Simulation summary

La2Cr2C3 [C2/m], neutral La vacancy, 28-atom cell, from the pure elements by PET-MAD-S 1.6 (machine-learned potential) -> ΔE_f 2.6 eV
BiPtLa [P63mc, hexagonal], neutral platinum-site vacancy (VPt), pure-element reservoirs, 54-atom supercell by r²SCAN+SOC (remark: doubtful: it includes the strain energy of another functional's geometry) -> ΔE_f 0.7 eV